Calculated properties

Te2SO7 (Pmn21)
functional: r²SCAN
calculated smallest valence-to-conduction band separation at the same k-point: 4.03 eV

Pt3Ga2 (R-3m)
functional: r²SCAN
E_form: -0.62 eV atom⁻¹

Cr3Re2C4 (R3m)
functional: r²SCAN
magnetic moment: 0.00 μB/atom

(100) monoclinic silver gold sulfide AgAuS2 surface (C2/m)
functional: r2SCAN+rVV10
ionisation energy: 5.69 eV

trigonal Zr3TiNbBeB9 (P3m1)
functional: r²SCAN
magnetic moment: 0.00 μB/atom

Mg2Al3Si5 (P4/mmm)
functional: r²SCAN
bulk modulus K: 76 GPa

tetragonal magnesium platinum oxide MgPt2O4 (I41/a)
functional: r²SCAN
crystal density: 9.92 g cm⁻³
energy of cohesion: 4.71 eV atom⁻¹
DOS at EF: 0.455 per eV per atom

tetragonal Co-Rh-Ir compound Co4RhIr (P4/mmm)
functional: r²SCAN
magnetic moment: 1.70 μB/atom

monoclinic InTeSe (P21/c)
functional: r2SCAN+rVV10
bulk modulus K: 21 GPa

MgBeGeSiN4 (Pc), (110) surface
functional: r²SCAN
remark: may be polar
surface formation energy: 2.10 J/m2

chalcopyrite BeGeN2, temperature: 300
functional: Boltzmann equation in PET-MAD, on a structure that the potential relaxed and DFT didn't
Tr(κL)/3 at room temperature (BTE, ML interatomic potential): 78.72 W/mK
lattice thermal conductivity along the most conductive direction at room temperature from the Boltzmann transport equation with a machine-learned potential: 84.33 W/mK
Boltzmann-transport lattice thermal conductivity κl along the poorest-conducting direction at room temperature from a machine-learned force field: 75.91 W/mK
κL,max/κL,min at room temperature (MLIP, BTE): 1.11
direction-averaged LTC in the isotopically pure limit at room temperature (MLP-based phonon BTE): 94.52 W/mK
mean ratio of phonon linewidth to phonon frequency at room temperature from the Boltzmann equation with MLIP force constants: 0.23 %

orthorhombic (OF2)(CF4) (Cmc21)
functional: HSE06+D3
calculated smallest valence-to-conduction band separation at the same k-point: 6.52 eV
crystal density: 1.82 g cm⁻³
E_compound − E_competing phases: 30 meV/atom

NaLuF4 (P3)
functional: HSE
calculated VBM–CBM gap: 9.57 eV

BaCaAlTaO6 (F-43m)
functional: r²SCAN
crystal density: 6.65 g cm⁻³
E_compound − E_competing phases: 63 meV/atom
energy of cohesion: 6.55 eV atom⁻¹

NaFeO2 (Pna21)
functional: r2SCAN+U
E_form: -1.80 eV atom⁻¹
expt.: formation enthalpy = -698.3 kJ/mol (orthorhombic, 298 K)

(210) cubic Li-Au-Sn compound Li2AuSn surface (F-43m)
functional: r²SCAN
WF: 3.83 eV